First-principles data

Crystal	Space group	System	Functional	Energy of formation [eV]
Ti3InS6	R-3	neutral native Ti interstitial, 40-atom cell, from the pure elements	PET-MAD-S 1.6 (machine-learned potential)	-0.5